| Compound | Space group | Case | Method | Calculated E_gap [eV] |
|---|---|---|---|---|
| W2ReS3Se3 | Cm | isolated sheet, 2 layers | MS-B86bl | 0.0 |